Compound; Case; Functional; Remark; Lower limit of the common logarithm of the Cu(111)-to-SiO2 uptake-rate ratio at 150 °C; Lower limit of the common logarithm of the Cu(111)-to-SiO2 uptake-rate ratio at 250 °C; Upper limit of log10 of the uptake rate on Cu(111) over that on SiO2 at 150 °C; Upper limit of log10 of the uptake rate on Cu(111) over that on SiO2 at 250 °C
clean (111) surface of copper in comparison with amorphous SiO2 bearing 4.1 OH per square nanometer; "initial uptake of (cyclopentadienyl)tris(dimethylamido)hafnium after the inhibitor methanesulfonic acid (100 Pa; a full layer wherever it stays), precursor pressure at the surface 10 Pa"; transition-state theory on r²SCAN+rVV10 (no better than guessing on published processes); "this method missed its lab check on sticking probabilities; first steps on ideal surfaces, not a film's selectivity; one patch of a glass that a learned potential made; the limits are for a further step that takes 1 s or no time; the slab has a lower form; this approach missed its lab check on selectivity; uptake on Cu(111) is rough; uptake on SiO2 is rough"; -0.7; -0.1; 9.6; 8.2